Relaxed structures from a DFT study of interstitial H at the perfect screw dislocation in BN (F-43m)

They can include metastable forms and reference structures, such as a clean host or a free molecule. Learned potentials proposed many of the starting structures, and made any amorphous part.

The defect in the dipole's cell (B288HN288, net moment 1 μB), relaxed in r2SCAN:
577
Lattice="13.5706 -12.5353 1.2763 13.1723 12.5353 -1.2763 0 0 10.2107" pbc="T T T"
N 7.886 5.992 -0.604
B 9.377 6.497 -0.477
N 9.379 8.045 -0.453
N 10.879 3.886 -0.352
N 16.784 6.031 -0.356
B 18.264 6.559 -0.431
N 15.317 3.932 -0.273
B 12.354 4.42 -0.31
B 16.786 4.471 -0.328
N 12.347 5.984 -0.334
B 13.821 6.52 -0.309
N 13.814 8.084 -0.283
B 10.855 8.575 -0.338
B 15.284 8.622 -0.277
N 10.852 10.134 -0.251
N 13.873 1.824 -0.156
B 15.328 2.367 -0.192
N 15.266 10.189 -0.198
B 12.308 10.679 -0.169
N 12.472 -0.29 0.03
B 9.506 0.194 0.009
B 25.1 0.228 0.009
B 2.742 0.285 0.024
B 13.912 0.255 -0.019
B 16.912 -1.806 0.185
N 8.152 -0.385 0.244
B 7.048 0.388 0.244
N 2.708 1.852 0.168
N 11.047 -2.4 0.252
B 4.159 2.399 0.251
N 4.16 3.953 0.34
B 19.948 -3.902 0.509
N 19.955 -2.34 0.458
B 8.084 -1.858 0.48
N 7.13 1.865 0.506
B 22.019 2.354 0.491
N 22.016 3.909 0.516
B 5.638 4.476 0.458
B 7.132 6.533 0.604
B 20.401 0.425 0.682
B 6.575 -3.897 0.766
N 6.572 -2.335 0.815
B 21.467 -1.895 0.77
N 20.51 1.924 0.769
B 8.65 2.331 0.793
N 8.641 3.893 0.764
B 19.008 4.486 0.822
N 10.123 5.97 0.846
N 19.011 6.036 0.8
N 5.087 -4.416 0.866
N 17.531 3.956 0.937
B 10.13 4.41 0.866
B 11.603 6.499 0.921
B 16.04 6.545 0.943
N 11.599 8.059 0.95
B 17.534 2.398 1.019
N 13.102 3.906 0.998
B 14.572 4.444 0.993
N 14.565 6.009 0.967
N 16.033 8.109 0.966
B 13.069 8.598 1.004
B 3.552 -1.806 1.084
N 21.546 -0.393 1.088
N 11.66 1.798 1.079
N 16.078 1.853 1.107
B 13.119 2.339 1.079
N 13.055 10.162 1.085
B 14.511 10.706 1.122
N 25.852 -0.289 1.247
N 19.074 -0.197 1.249
B 16.105 0.285 1.249
N 10.289 -0.319 1.342
N 14.665 -0.262 1.299
N 3.497 -0.234 1.254
B 11.716 0.224 1.265
B 22.939 0.208 1.251
B 0.549 0.256 1.294
B 4.922 0.324 1.333
B 14.706 -1.829 1.43
N 11.865 -10.735 1.473
B 13.321 -10.193 1.473
B 13.266 -3.936 1.548
N 13.251 -2.373 1.468
N 17.692 -2.323 1.54
B 10.298 -1.879 1.525
B 19.152 -1.772 1.545
N 4.906 1.88 1.525
N 13.302 -8.628 1.554
B 14.771 -8.089 1.559
N 14.765 -6.526 1.586
B 11.801 -6.032 1.632
B 16.239 -5.989 1.61
N 11.797 -4.474 1.604
N 16.233 -4.426 1.586
B 17.71 -3.894 1.625
N 22.809 1.78 1.595
B 10.329 -8.116 1.689
N 10.323 -6.559 1.709
N 8.837 -2.418 1.702
B 6.366 2.41 1.708
N 19.213 -6.508 1.757
B 8.829 -3.949 1.774
N 6.388 3.946 1.783
N 20.705 -4.447 1.873
B 21.255 4.445 1.881
N 7.886 5.992 1.949
B 7.329 -5.995 1.952
N 7.33 -4.441 1.959
B 7.886 4.438 1.953
B 22.203 -3.96 2.057
N 22.211 -2.426 2.13
H 21.373 -0.395 2.11
B 19.753 2.408 2.109
N 19.76 3.952 2.051
B 9.377 6.497 2.076
B 18.264 6.558 2.122
N 9.378 8.047 2.101
B 4.337 -3.895 2.201
B 5.787 -1.793 2.25
N 9.427 1.778 2.228
N 10.879 3.886 2.2
B 12.354 4.42 2.243
B 16.787 4.47 2.225
N 12.347 5.984 2.219
N 16.784 6.03 2.197
B 13.821 6.52 2.244
B 10.855 8.576 2.215
N 4.318 -2.325 2.281
B 23.678 -1.884 2.305
N 18.286 1.88 2.297
B 10.896 2.316 2.28
N 15.317 3.932 2.28
N 13.814 8.084 2.269
B 15.284 8.622 2.276
N 10.85 10.134 2.302
N 13.874 1.824 2.397
B 15.33 2.367 2.36
N 15.265 10.189 2.355
B 12.306 10.679 2.385
N 1.301 -0.261 2.53
N 23.671 -0.318 2.487
N 5.696 -0.205 2.534
B 13.914 0.255 2.535
B 18.31 0.331 2.463
N 12.474 -0.29 2.583
N 16.876 -0.232 2.567
B 9.506 0.194 2.562
B 25.099 0.227 2.568
B 2.742 0.285 2.577
N 14.076 -10.71 2.708
B 15.53 -10.167 2.743
N 15.466 -2.345 2.748
B 12.502 -1.856 2.721
B 16.926 -1.802 2.738
N 2.708 1.852 2.721
B 11.101 -10.212 2.825
N 15.517 -8.603 2.826
N 14.014 -4.45 2.836
B 15.484 -3.911 2.828
N 11.047 -2.4 2.804
N 8.152 -0.385 2.797
B 7.048 0.388 2.797
B 4.159 2.399 2.804
N 11.08 -8.645 2.906
B 12.554 -8.112 2.863
B 16.986 -8.064 2.88
N 12.547 -6.549 2.887
N 16.984 -6.506 2.909
B 14.02 -6.012 2.862
B 11.051 -3.955 2.891
N 4.16 3.953 2.893
B 9.575 -6.032 3.032
B 18.464 -5.98 2.984
N 9.575 -4.484 3.007
N 18.461 -4.419 2.963
N 19.955 -2.341 3.025
B 8.084 -1.858 3.033
B 22.02 2.333 3.044
B 5.638 4.476 3.01
B 19.948 -3.902 3.064
N 7.13 1.865 3.059
N 22.012 3.893 3.068
N 8.084 -6.536 3.16
B 7.132 6.532 3.157
B 6.575 -3.898 3.32
N 20.506 1.86 3.326
B 8.65 2.331 3.346
N 8.641 3.893 3.317
N 5.087 -4.417 3.419
N 6.572 -2.335 3.368
B 21.458 -1.894 3.377
B 10.13 4.41 3.418
B 19.01 4.476 3.372
N 10.123 5.97 3.398
N 19.012 6.029 3.351
N 17.533 3.952 3.488
B 14.572 4.444 3.546
N 14.565 6.008 3.519
B 11.603 6.499 3.474
B 16.04 6.544 3.495
N 11.599 8.06 3.502
N 16.033 8.109 3.519
B 3.551 -1.806 3.637
N 21.518 -0.391 3.589
B 20.4 0.401 3.619
N 11.66 1.798 3.631
B 13.119 2.339 3.631
B 17.535 2.396 3.574
N 13.102 3.906 3.551
B 13.068 8.598 3.557
N 13.054 10.162 3.637
N 16.081 1.851 3.658
B 14.51 10.706 3.674
N 14.672 -0.262 3.849
N 25.849 -0.29 3.801
N 3.497 -0.234 3.807
N 19.07 -0.208 3.849
B 11.716 0.224 3.817
B 22.888 0.201 3.83
B 0.547 0.256 3.848
B 16.116 0.285 3.799
N 10.289 -0.319 3.894
B 4.922 0.324 3.886
N 11.864 -10.736 4.026
B 13.321 -10.194 4.026
N 13.253 -2.373 4.02
B 14.709 -1.829 3.981
N 13.303 -8.628 4.107
B 14.771 -8.089 4.112
N 14.765 -6.526 4.139
N 16.233 -4.427 4.139
B 13.266 -3.936 4.101
N 17.691 -2.326 4.097
B 10.298 -1.879 4.077
B 19.159 -1.796 4.133
N 4.906 1.879 4.078
B 10.328 -8.123 4.242
B 11.8 -6.034 4.185
B 16.239 -5.989 4.162
N 11.797 -4.475 4.156
B 17.709 -3.896 4.179
N 22.803 1.774 4.153
N 10.321 -6.563 4.261
N 19.213 -6.508 4.309
B 8.829 -3.95 4.327
N 8.836 -2.419 4.254
B 6.366 2.41 4.261
N 6.388 3.945 4.335
N 20.704 -4.448 4.427
B 21.254 4.438 4.435
B 7.329 -5.999 4.504
N 7.33 -4.443 4.511
B 7.885 4.438 4.505
N 7.885 5.992 4.502
B 22.202 -3.959 4.613
N 19.759 3.945 4.603
B 9.377 6.497 4.629
N 22.209 -2.424 4.686
B 19.734 2.411 4.686
N 16.784 6.028 4.749
B 18.265 6.555 4.674
N 9.378 8.046 4.652
B 4.337 -3.896 4.754
N 4.317 -2.325 4.834
B 5.787 -1.794 4.802
N 9.427 1.778 4.78
B 10.896 2.316 4.833
N 10.879 3.886 4.753
N 15.318 3.931 4.832
B 12.354 4.42 4.795
B 16.787 4.468 4.778
N 12.347 5.984 4.771
B 13.821 6.52 4.796
N 13.814 8.084 4.822
B 10.854 8.577 4.768
B 15.284 8.622 4.828
B 23.673 -1.88 4.86
N 13.874 1.823 4.948
N 18.278 1.877 4.857
B 15.331 2.366 4.913
N 10.849 10.134 4.854
N 15.265 10.189 4.907
B 12.304 10.679 4.937
N 23.66 -0.322 5.042
N 1.3 -0.261 5.083
N 12.474 -0.29 5.134
N 5.696 -0.205 5.086
N 16.866 -0.235 5.124
B 9.506 0.193 5.114
B 25.089 0.226 5.12
B 2.741 0.285 5.13
B 13.915 0.254 5.085
B 18.289 0.321 5.051
N 14.075 -10.711 5.261
B 15.529 -10.167 5.296
N 15.463 -2.347 5.301
B 12.501 -1.857 5.273
B 16.921 -1.807 5.294
N 8.151 -0.386 5.35
B 7.048 0.387 5.349
N 2.707 1.852 5.274
B 11.097 -10.218 5.379
N 15.517 -8.603 5.378
B 12.552 -8.114 5.416
B 16.985 -8.065 5.433
N 12.545 -6.551 5.44
B 14.019 -6.014 5.415
N 14.012 -4.451 5.388
B 11.051 -3.957 5.444
B 15.482 -3.913 5.381
N 11.047 -2.401 5.356
B 4.159 2.399 5.357
N 4.16 3.953 5.445
N 11.077 -8.649 5.459
N 16.984 -6.506 5.462
B 18.464 -5.981 5.537
N 18.46 -4.42 5.516
B 9.574 -6.035 5.584
N 9.574 -4.486 5.56
B 19.947 -3.902 5.617
N 19.945 -2.339 5.57
B 8.084 -1.859 5.586
N 7.13 1.864 5.612
B 22.013 2.332 5.605
N 22.01 3.892 5.623
B 5.638 4.476 5.563
N 8.083 -6.541 5.712
B 7.131 6.533 5.709
B 6.575 -3.899 5.872
N 6.572 -2.336 5.92
B 21.454 -1.861 5.911
N 20.5 1.863 5.889
B 8.65 2.331 5.898
N 8.641 3.893 5.869
B 19.008 4.474 5.929
N 19.012 6.028 5.903
N 5.088 -4.419 5.971
N 17.531 3.952 6.043
B 10.13 4.41 5.971
N 10.123 5.969 5.951
B 11.603 6.499 6.026
B 16.039 6.544 6.047
B 17.531 2.395 6.135
N 13.102 3.906 6.103
B 14.571 4.444 6.098
N 14.565 6.008 6.071
N 11.599 8.06 6.055
N 16.032 8.109 6.071
B 13.068 8.598 6.109
B 3.551 -1.806 6.189
N 21.519 -0.388 6.158
B 20.412 0.388 6.17
N 11.66 1.797 6.184
N 16.077 1.851 6.212
B 13.119 2.338 6.184
N 13.055 10.162 6.19
B 14.51 10.705 6.226
N 10.289 -0.32 6.446
N 14.665 -0.263 6.401
N 25.845 -0.29 6.353
N 3.497 -0.234 6.359
N 19.063 -0.209 6.399
B 11.716 0.224 6.369
B 22.872 0.198 6.385
B 0.544 0.256 6.4
B 4.922 0.324 6.438
B 16.107 0.282 6.356
B 14.704 -1.831 6.533
N 11.86 -10.738 6.58
B 13.318 -10.195 6.58
N 13.25 -2.374 6.572
N 17.686 -2.328 6.65
B 10.298 -1.88 6.63
N 4.906 1.879 6.63
N 13.301 -8.629 6.66
B 14.77 -8.09 6.665
N 14.764 -6.527 6.691
B 11.799 -6.035 6.738
B 16.237 -5.991 6.715
N 11.795 -4.476 6.709
N 16.23 -4.428 6.691
B 13.264 -3.937 6.653
B 17.706 -3.897 6.732
B 19.155 -1.793 6.681
N 22.798 1.775 6.711
B 10.326 -8.124 6.796
N 10.32 -6.564 6.814
N 8.836 -2.419 6.806
B 6.366 2.41 6.813
N 19.212 -6.509 6.862
B 8.828 -3.951 6.879
N 6.388 3.945 6.888
N 20.703 -4.448 6.978
B 21.25 4.44 6.989
B 7.329 -6 7.057
N 7.33 -4.444 7.063
B 7.886 4.438 7.058
N 7.886 5.992 7.054
B 22.202 -3.956 7.162
N 22.21 -2.426 7.232
N 19.756 3.946 7.158
B 9.377 6.497 7.181
B 18.263 6.558 7.226
N 9.379 8.045 7.204
B 4.337 -3.896 7.306
N 9.427 1.778 7.333
B 19.735 2.4 7.253
N 10.879 3.886 7.305
B 12.354 4.419 7.348
B 16.785 4.47 7.331
N 12.347 5.984 7.324
N 16.783 6.03 7.301
B 13.821 6.52 7.349
B 10.855 8.576 7.32
N 4.317 -2.325 7.386
B 23.67 -1.881 7.411
B 5.787 -1.794 7.354
N 18.274 1.874 7.412
B 10.896 2.316 7.385
N 15.316 3.931 7.384
N 13.814 8.084 7.374
B 15.284 8.622 7.38
N 10.852 10.135 7.407
N 13.872 1.823 7.501
B 15.328 2.366 7.466
N 15.265 10.189 7.459
B 12.307 10.679 7.489
N 1.3 -0.261 7.635
N 23.66 -0.322 7.598
N 5.696 -0.205 7.639
B 13.911 0.254 7.638
B 18.291 0.308 7.607
N 12.471 -0.291 7.686
N 16.853 -0.237 7.672
B 9.506 0.194 7.667
B 25.087 0.225 7.672
B 2.741 0.285 7.682
N 14.073 -10.711 7.814
B 15.528 -10.167 7.849
B 12.5 -1.857 7.825
B 16.911 -1.807 7.843
N 2.707 1.852 7.826
B 11.09 -10.219 7.934
N 15.516 -8.604 7.931
N 14.01 -4.452 7.941
B 15.479 -3.914 7.933
N 11.046 -2.401 7.909
N 15.457 -2.349 7.853
N 8.152 -0.386 7.902
B 7.048 0.388 7.902
B 4.159 2.399 7.909
N 11.075 -8.649 8.013
B 12.55 -8.115 7.969
B 16.985 -8.065 7.985
N 12.544 -6.552 7.992
N 16.983 -6.507 8.014
B 14.018 -6.015 7.967
B 11.05 -3.957 7.997
N 4.16 3.953 7.998
B 9.573 -6.034 8.137
B 18.463 -5.981 8.09
N 9.574 -4.485 8.112
N 18.459 -4.421 8.068
N 19.94 -2.339 8.114
B 8.084 -1.859 8.138
B 5.638 4.476 8.116
B 19.945 -3.901 8.167
N 7.13 1.865 8.164
B 21.995 2.333 8.168
N 22.008 3.898 8.178
N 8.082 -6.54 8.265
B 7.132 6.533 8.261
B 6.575 -3.898 8.424
B 21.45 -1.859 8.442
N 8.641 3.893 8.422
N 5.087 -4.417 8.522
N 6.572 -2.335 8.472
N 20.489 1.877 8.465
B 8.65 2.331 8.451
B 10.13 4.41 8.524
B 19.005 4.487 8.477
N 10.123 5.969 8.504
N 19.01 6.036 8.454
N 17.529 3.956 8.594
N 14.565 6.008 8.624
B 11.603 6.499 8.579
B 16.039 6.545 8.6
N 11.599 8.059 8.607
N 16.033 8.109 8.624
B 3.551 -1.806 8.741
N 21.523 -0.399 8.705
N 11.66 1.798 8.737
B 13.118 2.339 8.737
B 17.53 2.396 8.684
N 13.102 3.906 8.656
B 14.571 4.444 8.651
B 13.069 8.597 8.662
N 13.055 10.162 8.742
N 16.074 1.851 8.764
B 14.511 10.706 8.779
N 25.85 -0.29 8.905
N 3.497 -0.234 8.911
N 19.008 -0.229 8.928
B 11.715 0.224 8.922
B 22.87 0.19 8.93
B 16.1 0.283 8.904
B 20.394 0.388 8.94
N 10.289 -0.32 8.999
N 14.661 -0.263 8.953
B 0.547 0.256 8.951
B 4.922 0.324 8.991
N 11.859 -10.738 9.133
B 13.317 -10.195 9.132
N 13.249 -2.374 9.125
B 14.702 -1.831 9.086
N 13.3 -8.629 9.213
B 14.769 -8.09 9.218
N 14.763 -6.528 9.244
N 16.229 -4.43 9.244
B 13.264 -3.937 9.206
N 17.677 -2.334 9.2
B 10.298 -1.879 9.183
B 19.13 -1.788 9.207
N 4.906 1.88 9.183
B 10.324 -8.123 9.348
B 11.799 -6.034 9.29
B 16.237 -5.991 9.268
N 11.795 -4.475 9.262
B 17.703 -3.899 9.284
N 22.797 1.78 9.266
N 10.32 -6.563 9.367
N 19.213 -6.509 9.415
B 8.829 -3.949 9.431
N 8.837 -2.418 9.359
B 6.366 2.41 9.366
N 6.388 3.946 9.441
N 20.705 -4.447 9.53
B 21.253 4.452 9.539
B 7.329 -5.995 9.609
N 7.33 -4.441 9.616
B 7.886 4.438 9.611
B 22.204 -3.961 9.712
N 19.751 3.975 9.707
N 22.218 -2.431 9.782
B 19.743 2.45 9.774
B 4.337 -3.895 9.858
N 4.318 -2.325 9.939
B 5.787 -1.793 9.907
N 9.427 1.778 9.885
B 10.896 2.316 9.938
B 23.678 -1.884 9.961
N 18.275 1.883 9.959
N 23.672 -0.315 10.148
B 18.263 0.309 10.139
N 1.301 -0.261 10.187
N 5.696 -0.205 10.191
N 16.843 -0.236 10.228
N 14.075 -10.711 10.366
B 15.529 -10.167 10.401
N 15.458 -2.349 10.407
B 12.5 -1.856 10.379
B 11.092 -10.217 10.484
N 15.517 -8.603 10.483
B 12.552 -8.113 10.521
B 16.985 -8.064 10.538
N 12.545 -6.551 10.545
B 14.018 -6.014 10.52
N 14.011 -4.451 10.494
B 11.051 -3.955 10.549
B 15.48 -3.914 10.486
N 11.077 -8.647 10.565
N 16.984 -6.506 10.567
B 18.464 -5.98 10.642
N 18.461 -4.419 10.621
B 9.574 -6.03 10.689
N 9.575 -4.482 10.665
N 8.084 -6.532 10.817
